DFT (r2SCAN) gives a Ga atom (bonded to 4 O; 2.94 Å from the defect) at an O vacancy (charge +2; the missing O was bonded to 1 Ga and 2 Zn; nearest metals Zn at 2.1 Å, Zn at 2.3 Å, Ga at 2.9 Å, Zn at 3.1 Å and Zn at 3.2 Å) in amorphous indium gallium zinc oxide with an atomic ratio of In:Ga:Zn = 1:1:4 (remark: such values missed their lab check; a learned potential made the glass) a ⁷¹Ga quadrupolar coupling constant C_Q of 28.1 MHz and a quadrupolar asymmetry of 0.70.

PBEsol on HSE06 geometries predicts that the S$_{\mathrm{O}}$-Sn$_{\mathrm{Hf}}$ associate in monoclinic HfO$_2$ (charge +1, spin 1/2, on the O site with 3 Hf at a mean 2.08 Å, about C1 symmetry, nucleus: O with 2 Hf at 2.08 to 2.09 Å, 1 Sn at 2.22 Å and 1 S at 2.37 Å, 2.37 Å from the atom with the most spin) (remark: this charge is never the stable one) has a ¹⁷O isotropic hyperfine coupling constant of -37.2 MHz, a uniaxial hyperfine constant b of the oxygen-17 nucleus (A∥ = a + 2b) of -48.9 MHz, a ¹⁷O C$_Q$ of -3.63 MHz and a N↑ − N↓ in the atom's Voronoi cell of 0.307 electrons.

r²SCAN on HSE06 geometries predicts that Al on C's site next to Sn on C's site in C (Fd-3m) (charge 0, spin 1/2, about Cs symmetry, nucleus: C with 3 C at 1.47 to 1.53 Å and 1 Al at 1.81 Å, 2.21 Å from the atom with the most spin) (remark: in a test radical the isotropic part was over 25% off the all-electron value) has a ¹³C Fermi contact term a of 132 MHz and an anisotropic ¹³C HFC A$_{aniso}$ (A∥ = A$_{iso}$ + 2A_aniso) of 43.2 MHz.

PBEsol ΔSCF on r²SCAN+rVV10 geometries gives a C atom (in C5MoO5; bonded to O and Mo) of reacted Mo(CO)6 (split into C5MoO5 (on Pt) and CO (on Pt)) on bare Pt(111) surface (coverage 0.94 per nm²) (remark: its lab check passed, but had no case like this; other products may be lower; a charge-transfer final state, so the main line may lie higher) a C 1s binding energy (referenced to the Fermi level, calibrated to one measured line) of 285.85 eV.